{"formula": "polar orthorhombic (Pca21) Hf0.75Zr0.25O2 with uncompensated vacancies on 3.12% of the O sites", "case": "stress-free, one quasi-random Hf24Zr8O62 cell, uniform polarization reversal with oxygen crossing the cation planes, through Pbcm", "xc": "LDA", "remark": "not checked against measurements", "energy barrier to polarisation reversal, ΔE_b [meV per formula unit]": 129.8, "energy of the switched state referenced to the as-built state, dopants staying on the same sites [meV per formula unit]": 1.3, "spontaneous polarisation along c, taken as half the switched charge [μC/cm²]": 65.5}
{"formula": "α-quartz SiO2", "sg": "P3_221", "case": "B–H complex (B_{Si}–H_{i}), lowest-energy configuration for each charge state", "xc": "HSEsol", "remark": "not checked against measurements", "donor level (+/0) above E_v [eV]": 0.16, "pressure coefficient of the (+1/0) transition level relative to the valence band maximum [meV/GPa]": 56, "pressure coefficient of E_C − ε(+1/0) [meV/GPa]": 48}
{"formula": "amorphous InGaZnO4 of low density (5.53 g/cm³)", "case": "O atom (bonded to 1 Ga and 2 Zn; 3.65 Å from the defect) at interstitial H (charge +1; as a hydroxyl; nearest metals In at 2.5 Å, Zn at 2.6 Å, In at 2.6 Å, Zn at 2.7 Å and Ga at 2.9 Å)", "xc": "HSE06 on r2SCAN geometries", "remark": "such values missed their lab check; a learned potential made the glass; includes a lasting rearrangement of the glass; the sign means little, as η is near 1", "nuclear quadrupole coupling constant C_Q of ¹⁷O [MHz]": -5.22}
{"formula": "α-AlF3(01-12) at its fivefold site", "case": "reaction Al* + 3 F* + C2H6(g) → Al vacancy + AlF2(C2H5)(g) + HF(g) at a top Al atom (originally bonded to 5 F), 1.92 nm² cell", "xc": "rev-vdW-DF2//r2SCAN+rVV10", "remark": "r2SCAN+rVV10 missed its lab check on which materials etch", "ΔE_rxn per atom removed (overall reaction) [eV]": 6.52}
{"formula": "Ru(C2H5)F4* on Ru(0001)", "xc": "RPBE//rev-vdW-DF2", "remark": "the same calculation in rev-vdW-DF2 missed its lab check", "formation energy referenced to solid Ru and gas-phase CH4, HF and H2 [eV]": 2.79}
{"formula": "amorphous HfO2 with 6.7 OH per nm²", "case": "tetrakis(tert-butoxo)hafnium adsorbed on a full inhibitor layer of acetylacetone (enol) (bound by Hacac + OH* → C5H7O2* + H2O; 3.3 per nm²), less one molecule per cell,, 1.19 nm² cell", "xc": "transition-state theory on ωB97M-V//r2SCAN+rVV10", "remark": "not checked against measurements; crowded by its periodic images; one patch of a glass that a learned potential made; with estimated vibrations", "Arrhenius parameter E_a of molecular desorption at 250 °C [eV]": 0.95, "base-10 logarithm of the rate constant for desorption of the intact molecule in s⁻¹ at 150 °C": 9.5, "base-10 logarithm of the rate constant for desorption of the intact molecule in s⁻¹ at 250 °C": 11.7}
{"formula": "one Fe atom on a substrate-free GaS single layer with an isolated S vacancy in the uppermost S plane", "case": "activated state for permeation through the membrane", "xc": "r2SCAN+rVV10", "deformation energy of the sheet [eV]": 1.10}
{"formula": "Ir(111), with a quarter layer of O in fcc hollows (2×2)", "case": "N atom (bonded to 2 H and C, and to Ir of the surface) of intact adsorbed aniline, coverage 0.98 per nm²", "xc": "PBEsol ΔSCF on r2SCAN+rVV10 geometries", "remark": "its lab check passed, but had no case like this; a bond of the surface opens", "nitrogen 1s electron binding energy below the Fermi level after calibration against a single experimental peak [eV]": 400.36}
{"formula": "α-GeTe", "case": "Cr replacing Ge", "xc": "r2SCAN+rVV10 with HSE06 band edges", "remark": "this method missed its lab check on levels", "E_ZPL (hole capture, initial charge -1) [eV]": 0.47, "Franck–Condon relaxation energy on hole trapping by the -1 charge state [eV]": 0.06, "full width at half maximum of the emission band at 300 K for hole capture at charge -1 [eV]": 0.14}
{"formula": "perovskite cell of 4 SrTiO3 units with 1 of its titanium atoms replaced by hafnium", "case": "(001) layer biaxially strained by +1%, P1 space group, pseudocubic a axis no longer than b", "xc": "PBEsol on r2SCAN+rVV10 geometries", "remark": "this method missed its lab check; for one orientation of the dopants", "ε_∞ along a": 5.44, "ion-clamped dielectric constant along b": 5.44, "optical permittivity ε_∞ along c": 5.51}
{"formula": "beta-Si3N4", "sg": "P6_3/m", "case": "Zn replacing Si, spin magnetic moments of 1 and 2 μB in charge states +1 and 0, respectively", "xc": "HISS", "remark": "the spin is unsure; a lower electronic state was found; from an extrapolated curve; such values missed their lab check", "Franck–Condon relaxation energy in charge state +1 after a vertical transition from charge state 0 [eV]": 1.74}
{"formula": "precomplex for the vapor-phase conversion of Al(CH3)3 and Si(OCH3)(OSiH3)3 into Al(OSi(OSiH3)3)(CH3)2 and C2H6", "case": "singlet; second reactant: a molecular model of a methoxy group; surface modeled: silica", "xc": "ωB97X-D3(BJ)", "ΔS(298 K, 1 bar) relative to separated reactants [J/(mol K)]": -210.0, "Hirshfeld fragment charge (first reactant) [e]": -0.25}
{"formula": "amorphous In-Ga-Zn-O (In:Ga:Zn = 4:2:3)", "case": "O atom (bonded to 1 In, 1 Ga and 1 Zn; to 2 In, 1 Ga and 1 Zn without the defect; 3.19 Å from the defect) at an O vacancy (charge +2; the missing O was bonded to 2 In and 2 Zn; nearest metals Zn at 2.3 Å, In at 2.5 Å, Zn at 2.6 Å, In at 3.1 Å and In at 3.3 Å)", "xc": "HSE06 on r2SCAN geometries", "remark": "such values missed their lab check; a learned potential made the glass", "nuclear quadrupole coupling constant C_Q of ¹⁷O [MHz]": 5.81}
{"formula": "diamond cubic Si", "case": "N–Sn complex (N_{Si}–Sn_{Si}), lowest-energy configuration for each charge state", "xc": "HSE", "remark": "it may have changed its form", "ΔE_f at -2% biaxial strain in the (001) plane, lowest-energy defect orientation, q = -1, E_F = E_VBM [meV]": -462}
{"formula": "ligand-exchange pathway from Nb(CH3)3Cl2 + BH3 to NbH(CH3)3Cl + BH2Cl in the gas phase", "xc": "r2SCAN-D4//ωB97X-D3(BJ)", "remark": "not checked against measurements", "enthalpy change from reactants to products at 298 K [kJ mol⁻¹]": 70.2}
{"formula": "the gas-phase reaction Ca(tfac)2 → Ca(tfac) + tfac", "case": "tfac: trifluoroacetylacetonato", "xc": "a collision-limit estimate on PBE0-D3(BJ)", "remark": "not checked against measurements", "maximum possible log10 k∞ at 200 °C, k∞ in s⁻¹": -37.2, "maximum possible log10 k∞ at 300 °C, k∞ in s⁻¹": -27.1, "maximum possible log10 k∞ at 400 °C, k∞ in s⁻¹": -20.0}
{"formula": "pristine Cu(111)", "case": "tetrakis(dimethylamido)titanium adsorbed, 0.88 nm² supercell", "xc": "transition-state theory on r2SCAN+rVV10", "remark": "crowded by its periodic images", "Arrhenius parameter E_a of molecular desorption at 250 °C [eV]": 1.44, "log10 of the prefactor of molecular desorption in s⁻¹ at 250 °C": 21.6, "base-10 logarithm of the rate constant for desorption of the intact molecule in s⁻¹ at 150 °C": 4.4, "base-10 logarithm of the rate constant for desorption of the intact molecule in s⁻¹ at 250 °C": 7.7, "base-10 logarithm of the rate constant for desorption of the intact molecule in s⁻¹ at 350 °C": 9.9, "base-10 logarithm of the rate constant for desorption of the intact molecule in s⁻¹ at 450 °C": 11.5}
{"formula": "gaseous GeCl2(NH2)", "case": "name: amidodichlorogermanium", "xc": "r2SCAN-D4//ωB97X-D3(BJ)", "remark": "not checked against measurements", "vertical IP [eV]": 8.75, "IE_ad [eV]": 7.81, "E(neutral) − E(anion) with both at the neutral equilibrium geometry [eV]": 1.92, "electron affinity (adiabatic) [eV]": 2.94, "vertical detachment energy (VDE) of the anion [eV]": 3.80}
{"formula": "Al(CH3CH(CH2)CH3)F* → Al(CH3CH(CH2)CH3)* + F* on the Al/Rh-terminated RhAl(110) surface", "xc": "rev-vdW-DF2", "remark": "this method missed its lab check", "intrinsic activation energy of the surface step, from the adsorbed reactant [eV]": 0.76}
{"formula": "free pair of neutral magnesium and arsenic atoms", "case": "head-on approach along the lowest potential curve found, at the stated c.m. energy", "xc": "scalar-relativistic MP2", "remark": "not checked against measurements", "minimum interatomic separation R_min in a collision at 1000 eV [Å]": 0.4617, "minimum interatomic separation R_min in a collision at 3000 eV [Å]": 0.3054}
{"formula": "aniline adsorbed on hydroxylated wurtzite ZnO(0001), with 5.6 bridging OH per nm²", "case": "adsorbed as the whole molecule, 0.92 per square nanometre", "xc": "r2SCAN+rVV10", "remark": "the slab has an unscreened polarization field; a bond of the surface opens", "deformation energy of the surface [eV]": 0.71, "E_def(adsorbate) [eV]": 0.05, "adsorbate-surface interaction energy relative to the deformed fragments [eV]": -2.45, "adsorption energy contribution from nonlocal vdW correlation [eV]": -0.59}
{"formula": "m-ZrO2", "case": "O vacancy, at the O site with 4 Zr neighbors (average distance 2.21 Å), spin moment 0 μB in the 0 charge state and 1 μB in the -1 charge state", "xc": "r2SCAN + one-dimensional multiphonon theory with HSE06 coupling", "remark": "from an extrapolated curve; near or past the s-wave limit, so it only shows fast capture; such values missed their lab check badly, and real capture can be far faster", "direct multiphonon electron capture cross-section at 300 K, charge state 0 [cm²]": 1.3e-16}
{"formula": "silicon dangling bond with back bonds to two oxygen atoms and one silicon atom near the interface of SiO2 with Si0.75Ge0.25(110) strained to match the silicon lattice", "case": "1.4 Å into the amorphous SiO2 from interface 1, total charge 0, reaction: Si-H + H2O → Si-OH + H2", "xc": "r2SCAN + harmonic transition-state theory", "remark": "one path at one site in one model; only H's modes are counted; no tunnelling; not checked against measurements", "k_H/k_D for the forward reaction at 125 °C": 4.5, "k_H/k_D for the forward reaction at 400 °C": 2.6}
{"formula": "gaseous IrOI", "case": "name: iodooxoiridium", "xc": "ωB97X-D3(BJ)", "remark": "a ground state's spin is unsure", "harmonic wave number ν̃ of vibration 1 of 3 in order of increasing energy [cm⁻¹]": 104, "harmonic wave number ν̃ of vibration 2 of 3 in order of increasing energy [cm⁻¹]": 235, "harmonic wave number ν̃ of vibration 3 of 3 in order of increasing energy [cm⁻¹]": 1043}
{"formula": "scandium-doped wurtzite GaN (8.33% of cation sites)", "case": "zero pressure, one Ga44Sc4N48 SQS", "xc": "r2SCAN+rVV10", "Q_Bader(Ga), mean [e]": 1.66, "Q_Bader(Sc), mean [e]": 1.90, "Q_Bader(N), mean [e]": -1.68}
{"formula": "α-MoCl2", "xc": "rev-vdW-DF2", "remark": "not checked against measurements", "E_form [eV atom⁻¹]": -1.08, "experiment": "formation enthalpy -67.4 kcal/mol (298 K)"}
{"formula": "Σ37 (610)[001] symmetric tilt grain boundary in bcc W", "xc": "r²SCAN", "remark": "not checked against measurements", "ideal work of separation [J/m^2]": 6.07}
{"formula": "polar orthorhombic HfO2 (space group 29) with cation-site Gd at 6.25% and compensating O vacancies on 1.56% of the O sublattice", "case": "zero external stress, one special quasi-random Hf30Gd2O63 cell, domain-wall-free switching with interchange of the spacer and polar layers", "xc": "r²SCAN", "remark": "not checked against measurements", "energy of the switched state referenced to the as-built state, dopants staying on the same sites [meV per formula unit]": 17.9, "spontaneous polarisation along c, taken as half the switched charge [μC/cm²]": 46.7}
{"formula": "a 5-layer stack of MoS2 in AbA BcB AbA BcB CbC stacking", "case": "sites lettered from the bottom, anions in capitals", "xc": "r2SCAN+rVV10", "remark": "not checked against measurements", "areal binding energy per interlayer interface [meV Å⁻²]": 22.19, "electrostatic potential offset between vacuum plateaus (top minus bottom) [mV]": -55.6, "vertical 2D polarization (up is positive) [pC/m]": -0.492}
{"formula": "the gas-phase ligand exchange MoF5 + Al(CH3)2Cl → MoClF4 + Al(CH3)2F", "xc": "collision theory for hard spheres 5 Å across", "remark": "not checked against measurements; no saddle was found, and the real rate may be far lower; the pair may be trapped as a complex", "upper limit to log₁₀ k at 100 °C (high-pressure limit, k in cm³ molecule⁻¹ s⁻¹)": -9.6, "upper limit to log₁₀ k at 200 °C (high-pressure limit, k in cm³ molecule⁻¹ s⁻¹)": -9.5, "upper limit to log₁₀ k at 300 °C (high-pressure limit, k in cm³ molecule⁻¹ s⁻¹)": -9.5, "upper limit to log₁₀ k at 400 °C (high-pressure limit, k in cm³ molecule⁻¹ s⁻¹)": -9.4}
{"formula": "gas-phase reaction In(Me-amd)3 → In(Me-amd)2 + Me-amd", "case": "Me-amd: N,N'-dimethylacetamidinato", "xc": "ωB97M-V//PBE0-D3(BJ)", "remark": "not checked against measurements", "bond dissociation enthalpy (BDE) at 298 K [kJ mol⁻¹]": 326.6, "reaction free energy at 298 K and 1 bar [kJ mol⁻¹]": 267, "reaction free energy at 500 K and 1 bar [kJ mol⁻¹]": 224, "reaction free energy at 700 K and 1 bar [kJ mol⁻¹]": 181}
{"formula": "wurtzite AlN", "sg": "P63mc", "case": "vacancy of Al next to interstitial H, charge 0, spin 1, about Cs symmetry, nucleus: Al with 4 N at 1.87 to 1.89 Å, 1.87 Å from the atom with the most spin, mean of 2 alike, the lower in isotropic coupling's size of 2 such", "xc": "r2SCAN on HSE06 geometries", "²⁷Al nuclear quadrupole coupling constant (NQCC) [MHz]": 2.44, "integrated spin magnetization in the atom's Voronoi volume [electrons]": -0.003}